Relaxed structures from a DFT study of these cases:
- C on Si's site with added F near the interface of SiO2 on the polar faces of 4H-SiC
- C on Si's site near the interface of SiO2 on the polar faces of 4H-SiC

They can include metastable forms and reference structures, such as a clean host or a free molecule. Learned potentials proposed many of the starting structures, and made any amorphous part.

A periodic cell (C92FH8O63Si119, charge -2, net moment 1 μB), relaxed in HSE06:
283
Lattice="11.0972 0 0 -0.4268 11.089 0 -0.8096 0.6209 25.9901" pbc="T T T"
C 4.056 4.632 0.495
C 4.931 1.633 0.64
C 3.164 7.622 0.623
C 7.961 1.045 0.725
C 0.965 5.296 0.718
C 6.153 6.859 0.693
C 8.269 9.027 0.696
C 10.847 0.109 0.765
C 1.882 2.379 0.755
C 10.011 3.049 0.788
C 7.031 3.887 0.769
C 9.179 6.063 0.801
C 0.177 8.285 0.797
C 5.302 9.816 0.77
C 2.314 10.558 0.756
Si 3.623 2.895 1.231
Si 2.746 5.848 1.169
Si 6.595 2.173 1.349
Si 5.734 5.125 1.288
Si 7.851 7.317 1.346
Si 4.873 8.084 1.327
Si 1.889 8.815 1.341
Si 7.031 10.325 1.269
Si 1.455 0.66 1.381
Si 0.603 3.576 1.389
Si 8.734 4.316 1.393
Si -0.23 6.58 1.435
Si 9.977 9.495 1.377
Si 4.032 11.042 1.357
Si 9.629 1.362 1.5
C 3.618 2.895 3.147
C 2.745 5.837 3.108
C 6.593 2.147 3.225
C 5.726 5.105 3.178
C 7.875 7.314 3.218
C 4.875 8.069 3.199
C 1.899 8.801 3.217
C 9.995 9.517 3.249
C 7.033 10.312 3.177
C 4.033 11.036 3.225
C 1.464 0.666 3.251
C 9.599 1.385 3.327
C 0.615 3.604 3.257
C 8.734 4.352 3.256
C -0.225 6.566 3.28
Si 3.181 1.177 3.849
Si 5.307 3.38 3.836
Si 2.338 4.119 3.817
Si 7.436 5.59 3.848
Si 4.444 6.333 3.806
Si 1.493 7.067 3.846
Si 6.593 8.569 3.822
Si 3.601 9.305 3.848
Si 6.17 0.426 3.857
Si 0.207 1.891 3.924
Si 8.296 2.629 3.893
Si 10.442 4.84 3.894
Si 9.58 7.8 3.885
Si 0.615 10.023 3.874
Si 8.724 10.747 3.898
C 6.17 0.413 5.738
C 3.179 1.171 5.738
C 5.311 3.369 5.722
C 2.341 4.116 5.716
C 7.441 5.591 5.727
C 4.449 6.331 5.69
C 1.491 7.067 5.731
C 6.593 8.563 5.703
C 3.602 9.303 5.722
C 0.197 1.893 5.789
C 8.295 2.628 5.764
C 10.441 4.845 5.763
C 9.586 7.803 5.755
C 0.619 10.028 5.754
C 8.725 10.751 5.767
Si 5.725 5.1 6.341
Si 4.882 8.06 6.321
Si 1.481 0.663 6.402
Si 9.575 1.39 6.394
Si 6.585 2.131 6.382
Si 3.612 2.886 6.384
Si 0.638 3.624 6.384
Si 8.724 4.36 6.378
Si 2.763 5.835 6.368
Si -0.219 6.575 6.376
Si 7.864 7.326 6.355
Si 1.906 8.797 6.374
Si 10.012 9.527 6.399
Si 7.016 10.27 6.391
Si 4.031 11.023 6.372
C 8.729 4.36 8.244
C 5.722 5.097 8.201
C 2.76 5.829 8.249
C -0.216 6.581 8.242
C 7.86 7.333 8.213
C 4.88 8.056 8.171
C 1.907 8.798 8.246
C 4.028 11.02 8.245
C 1.481 0.666 8.28
C 9.573 1.386 8.256
C 6.583 2.122 8.255
C 3.616 2.877 8.273
C 0.644 3.626 8.252
C 10.019 9.531 8.267
C 7.015 10.271 8.265
Si 6.987 3.863 8.84
Si 9.149 6.125 8.847
Si 6.146 6.828 8.834
Si 7.866 0.899 8.936
Si 4.886 1.634 8.939
Si 1.912 2.397 8.923
Si 10.035 3.105 8.856
Si 4.04 4.602 8.912
Si 1.057 5.35 8.912
Si 3.198 7.563 8.86
Si 0.211 8.299 8.906
Si 8.303 9.042 8.911
Si 5.294 9.763 8.869
Si 2.337 10.517 8.911
Si -0.662 11.261 8.911
C 10.05 3.099 10.707
C 6.965 3.89 10.686
C 9.119 6.151 10.688
C 5.977 6.929 10.691
C 5.205 9.577 10.732
C 7.852 0.883 10.831
C 1.914 2.406 10.816
C 4.042 4.582 10.811
C 1.078 5.37 10.808
C 3.369 7.607 10.756
C 0.255 8.288 10.789
C 8.348 9.052 10.774
C 2.326 10.523 10.793
C -0.658 11.275 10.79
C 4.894 1.594 10.856
C 4.843 8.03 10.927
Si 8.725 4.379 11.102
Si 1.479 0.672 11.404
Si 6.609 2.161 11.445
Si 5.737 5.164 11.405
Si -0.264 6.572 11.402
Si 1.987 8.787 11.431
Si 10.041 9.534 11.396
Si 9.576 1.407 11.452
Si 3.616 2.874 11.493
Si 0.621 3.633 11.45
Si 2.832 5.876 11.45
Si 7.769 7.365 11.478
Si 6.966 10.159 11.521
Si 4.036 10.903 11.488
F 6.529 8.507 12.267
C 8.762 4.336 12.822
C 1.501 0.677 13.256
C 5.833 5.12 13.303
C 2.832 5.874 13.341
C -0.238 6.526 13.299
C 1.93 8.794 13.308
C 10.037 9.552 13.259
C 9.626 1.462 13.415
C 6.638 2.196 13.361
C 3.605 2.921 13.443
C 0.602 3.633 13.396
C 7.976 7.211 13.444
C 4.044 10.97 13.415
C 7.063 10.367 13.468
Si 10.224 4.786 13.837
Si 7.676 5.421 13.837
Si 3.194 1.141 13.945
Si 8.386 2.869 13.859
Si 5.373 3.427 13.941
Si 1.473 7.067 13.881
Si 9.652 7.8 13.889
Si 0.642 10.034 13.866
Si 6.186 0.46 13.991
Si 0.259 1.882 13.979
Si 2.288 4.216 14.014
Si 4.58 6.36 14.037
C 4.925 8.078 14.036
Si 8.773 10.802 13.958
Si 6.677 8.535 14.135
Si 3.588 9.205 14.184
C 8.765 4.348 15.138
H 1.326 7.104 15.333
O 9.724 8 15.52
O 0.641 10.235 15.507
O 6.006 0.545 15.61
O 2.965 1.043 15.582
O 5.538 3.482 15.595
O 2.03 4.477 15.645
O 4.67 5.908 15.638
O 8.896 10.573 15.597
O 0.454 1.674 15.652
O 7.183 8.615 15.758
O 3.065 9.131 15.806
Si 1.548 0.536 16.195
H 8.765 4.367 16.224
Si 8.679 9.063 16.175
Si 5.155 4.71 16.563
H 10.394 1.76 17.04
Si 2.433 5.098 17.088
O 2.491 6.711 17.147
Si 6.193 0.843 17.156
Si 3.009 8.261 17.161
O 7.45 1.838 17.349
O 3.85 4.4 17.482
O 6.249 5.099 17.692
O 4.892 1.588 17.796
O 4.506 8.252 17.781
O 8.952 9.014 17.758
O 1.259 11.436 17.803
O 10.038 1.607 17.927
O 6.024 10.507 17.892
O 1.997 8.977 18.224
O 1.488 4.566 18.309
Si 8.628 2.196 18.383
O 8.733 3.812 18.566
Si 5.574 9.123 18.592
O 8.943 6.523 18.743
Si 8.427 8.053 18.93
O 6.816 8.155 18.952
Si 1.458 10.3 18.963
Si 4.508 2.25 19.218
Si 5.84 5.033 19.285
O 2.929 2.565 19.364
Si 8.671 5.121 19.511
O 5.377 3.528 19.63
Si 1.843 3.715 19.644
H 4.83 6.014 19.676
O 0.042 10.101 19.714
O 8.21 1.474 19.777
O 4.887 9.551 19.991
O 0.472 3.049 20.198
O 7.193 5.264 20.15
O 2.509 10.645 20.18
O 4.946 1.15 20.31
O 9.019 8.629 20.315
O 9.746 4.912 20.698
Si 4.06 10.743 20.666
O 2.399 4.675 20.865
Si 10.069 9.726 20.852
Si 8.665 1.197 21.288
Si -0.552 3.644 21.307
O 9.234 11.011 21.375
O 9.506 2.506 21.759
O 1.044 6.719 21.765
O -0.252 9.037 22.101
O 7.329 0.965 22.198
Si 1.64 5.263 22.168
O 4.522 10.656 22.224
O 0.395 4.245 22.502
Si 0.183 7.649 22.768
Si 5.615 11.529 23.051
O 9.963 6.8 23.22
O 2.532 5.507 23.498
O 5.21 1.565 23.831
O 8.831 4.457 24.113
O 1.137 7.92 24.053
O 4.106 3.7 24.221
O 9.758 2.03 24.332
O 5.071 5.995 24.306
O 3.926 8.182 24.272
O 6.665 8.254 24.284
O 2.375 10.116 24.337
O 8.71 10.375 24.348
O 6.172 10.664 24.287
O -0.004 11.248 24.34
O 2.619 1.582 24.37
Si 9.586 5.874 24.48
Si 3.673 5.176 24.602
Si 4.072 2.205 24.75
Si 5.311 7.515 24.822
Si 2.434 8.563 24.771
Si 7.309 9.678 24.837
Si 1.495 11.322 24.909
Si 9.629 11.626 24.898
Si 8.796 3.12 25.059
O 7.444 2.146 25.339
O -0.105 5.665 25.297
O 8.54 6.753 25.358
H 0.988 3.01 25.652
H 6.256 4.493 25.666
H -0.655 8.861 25.693
H 4.465 10.449 25.669

A periodic cell (C91H8O63Si120), relaxed in r2SCAN:
282
Lattice="11.0972 0 0 -0.4268 11.089 0 -0.8096 0.6209 25.9901" pbc="T T T"
C 4.045 4.601 0.481
C 4.911 1.606 0.628
C 3.157 7.588 0.608
C 10.836 0.074 0.744
C 7.948 1.002 0.712
C 1.869 2.344 0.736
C 7.021 3.846 0.746
C 0.955 5.263 0.7
C 6.146 6.825 0.673
C 8.261 8.989 0.679
C 2.303 10.522 0.735
C 10 3.011 0.764
C 9.166 6.025 0.791
C 0.164 8.251 0.778
C 5.289 9.781 0.755
Si 2.734 5.815 1.141
Si 3.607 2.863 1.212
Si 7.019 10.284 1.245
Si 6.582 2.134 1.323
Si 5.727 5.088 1.26
Si 7.84 7.281 1.325
Si 4.865 8.048 1.304
Si 1.877 8.78 1.316
Si 4.019 11.008 1.335
Si 1.445 0.623 1.358
Si 0.589 3.54 1.36
Si 8.723 4.275 1.367
Si -0.243 6.545 1.408
Si 9.966 9.462 1.356
Si 9.617 1.325 1.477
C 3.602 2.853 3.138
C 2.726 5.796 3.089
C 1.452 0.629 3.24
C 6.581 2.103 3.212
C 0.599 3.565 3.239
C 8.72 4.311 3.24
C 5.718 5.06 3.156
C 7.863 7.277 3.204
C 4.863 8.028 3.184
C 1.883 8.765 3.202
C 9.981 9.483 3.239
C 7.019 10.272 3.167
C 4.021 10.997 3.214
C 9.584 1.345 3.315
C -0.24 6.53 3.262
Si 6.155 0.383 3.844
Si 3.17 1.132 3.839
Si 5.294 3.336 3.812
Si 2.321 4.076 3.792
Si 7.424 5.552 3.823
Si 4.429 6.284 3.766
Si 1.478 7.031 3.819
Si 6.581 8.531 3.798
Si 3.586 9.268 3.825
Si 0.191 1.853 3.905
Si 8.281 2.59 3.875
Si 10.428 4.803 3.87
Si 9.568 7.765 3.863
Si 0.599 9.988 3.857
Si 8.706 10.709 3.887
C 4.43 6.268 5.649
C 6.153 0.367 5.747
C 3.171 1.117 5.75
C 5.297 3.318 5.71
C 2.322 4.062 5.7
C 7.427 5.555 5.715
C 1.476 7.031 5.717
C 9.573 7.772 5.745
C 6.579 8.521 5.689
C 3.586 9.26 5.711
C 0.177 1.853 5.784
C 8.277 2.591 5.761
C 10.426 4.811 5.752
C 0.6 9.993 5.752
C 8.698 10.712 5.778
Si 5.71 5.049 6.302
Si 2.743 5.782 6.322
Si 7.854 7.292 6.327
Si 4.862 7.995 6.253
Si 1.463 0.628 6.394
Si 9.554 1.354 6.388
Si 6.568 2.088 6.374
Si 3.599 2.837 6.367
Si 0.619 3.585 6.365
Si 8.71 4.325 6.358
Si -0.232 6.544 6.353
Si 1.889 8.764 6.353
Si 9.994 9.495 6.391
Si 6.986 10.222 6.396
Si 4.026 10.964 6.386
C 4.852 7.94 8.087
C 0.62 3.594 8.246
C 8.714 4.334 8.238
C 5.71 5.036 8.175
C 2.73 5.769 8.207
C -0.229 6.562 8.235
C 7.855 7.309 8.204
C 1.893 8.774 8.244
C 1.463 0.642 8.286
C 9.545 1.356 8.268
C 6.565 2.078 8.269
C 3.605 2.826 8.274
C 10.002 9.511 8.282
C 6.976 10.212 8.317
C 4.031 10.942 8.31
Si 6.979 3.821 8.824
Si 9.142 6.101 8.818
Si 6.145 6.759 8.753
Si 3.164 7.494 8.777
Si 7.84 0.863 8.943
Si 1.894 2.378 8.917
Si 10.014 3.084 8.851
Si 4.02 4.562 8.874
Si 1.032 5.32 8.883
Si 0.2 8.283 8.895
Si 8.294 9.022 8.917
Si 5.255 9.575 8.886
Si 2.318 10.502 8.924
Si -0.679 11.25 8.915
Si 4.874 1.587 8.957
C 6.022 6.89 10.639
C 10.034 3.125 10.716
C 6.967 3.877 10.682
C 9.114 6.167 10.673
C 3.343 7.551 10.666
C 1.895 2.437 10.826
C 4.028 4.602 10.786
C 1.052 5.382 10.796
C 4.847 7.881 10.79
C 0.267 8.311 10.794
C 8.371 9.065 10.817
C 2.279 10.573 10.815
C -0.681 11.307 10.812
C 7.851 0.921 10.867
C 4.874 1.635 10.901
Si 8.714 4.394 11.106
Si 5.734 5.142 11.348
Si 1.445 0.724 11.432
Si 2.796 5.876 11.403
Si -0.265 6.602 11.39
Si 7.805 7.37 11.391
Si 2.001 8.822 11.41
Si 10.078 9.566 11.418
Si 9.576 1.458 11.477
Si 6.591 2.189 11.478
Si 3.588 2.922 11.502
Si 0.6 3.665 11.453
Si 7.169 10.281 11.618
Si 3.887 11.065 11.661
Si 5.181 9.21 11.872
C 8.741 4.423 12.831
C 5.815 5.215 13.236
C 1.486 0.775 13.297
C 2.821 5.981 13.311
C -0.27 6.612 13.291
C 7.887 7.378 13.324
C 1.946 8.884 13.307
C 10.058 9.635 13.293
C 6.62 2.285 13.408
C 0.581 3.719 13.411
C 9.602 1.548 13.456
C 3.581 3.038 13.463
C 7.12 10.42 13.52
C 3.979 11.159 13.584
C 4.984 8.337 13.653
Si 7.64 5.535 13.8
Si 8.363 2.974 13.902
Si 10.204 4.881 13.853
Si 4.59 6.489 13.897
Si 1.451 7.163 13.877
Si 9.622 7.894 13.864
Si 0.661 10.131 13.901
Si 0.232 1.975 14.016
Si 5.344 3.544 13.954
Si 2.266 4.323 14.022
Si 8.818 10.887 14.037
Si 6.189 0.563 14.054
Si 3.14 1.311 14.059
Si 6.729 8.664 14.156
Si 3.551 9.377 14.205
C 8.723 4.501 15.157
H 1.309 7.202 15.327
O 4.79 6.276 15.536
O 9.634 8.009 15.504
O 0.715 10.311 15.548
O 5.512 3.747 15.585
O 2.001 4.609 15.638
O 6.081 0.551 15.661
O 2.889 1.251 15.686
O 0.372 1.739 15.684
O 8.922 10.606 15.666
O 7.137 8.662 15.762
O 3.209 9.115 15.794
H 8.705 4.547 16.243
Si 8.654 9.095 16.225
Si 1.494 0.65 16.273
Si 5.177 5.031 16.515
H 10.357 1.823 17.103
Si 2.388 5.223 17.096
O 2.42 6.838 17.14
Si 6.226 0.854 17.218
Si 3.037 8.338 17.212
O 7.437 1.905 17.377
O 3.873 4.669 17.402
O 6.263 5.376 17.66
O 4.873 1.539 17.797
O 4.532 8.273 17.821
O 8.915 9.03 17.793
O 1.607 0.465 17.87
O 6.099 10.509 17.918
O 10.008 1.614 17.982
O 2.048 9.144 18.205
O 1.48 4.638 18.303
Si 8.608 2.24 18.437
O 8.727 3.858 18.577
Si 5.584 9.16 18.657
O 8.961 6.56 18.753
Si 8.42 8.071 18.992
O 6.806 8.173 19.031
Si 1.442 10.406 19.014
Si 4.532 2.306 19.186
O 2.961 2.667 19.285
Si 5.859 5.139 19.255
O 5.447 3.59 19.439
Si 8.685 5.163 19.536
Si 1.851 3.775 19.639
H 4.814 6.049 19.714
O 0.035 10.108 19.736
O 8.163 1.51 19.814
O 4.84 9.647 19.994
O 0.487 3.087 20.184
O 7.196 5.328 20.151
O 2.485 10.775 20.219
O 4.95 1.261 20.341
O 9.018 8.654 20.363
O 9.765 4.952 20.712
Si 4.045 10.852 20.697
O 2.415 4.725 20.855
Si 10.069 9.757 20.896
Si 8.661 1.233 21.32
Si -0.534 3.675 21.313
O 9.24 11.054 21.391
O 1.027 6.751 21.746
O 9.512 2.546 21.753
O -0.254 9.069 22.141
O 7.34 0.995 22.244
Si 1.645 5.307 22.164
O 4.508 10.722 22.243
O 0.418 4.267 22.505
Si 0.16 7.655 22.773
Si 5.623 11.552 23.09
O 9.937 6.792 23.195
O 2.537 5.571 23.486
O 5.234 1.591 23.873
O 8.825 4.425 24.077
O 1.106 7.893 24.071
O 4.013 3.676 24.182
O 3.92 8.134 24.249
O 2.609 1.536 24.341
O 9.768 1.998 24.3
O 5.082 5.946 24.298
O 6.66 8.221 24.252
O 2.382 10.076 24.315
O 8.698 10.34 24.315
O 6.155 10.635 24.295
O -0.012 11.194 24.317
Si 9.572 5.848 24.449
Si 3.658 5.165 24.586
Si 4.04 2.191 24.742
Si 5.312 7.476 24.797
Si 2.429 8.523 24.755
Si 7.303 9.641 24.816
Si 1.488 11.275 24.883
Si 9.623 11.589 24.869
Si 8.796 3.086 25.026
O 7.453 2.094 25.306
O -0.114 5.625 25.262
O 8.521 6.722 25.332
H 0.977 2.976 25.63
H 6.251 4.448 25.642
H -0.67 8.827 25.673
H 4.449 10.415 25.653
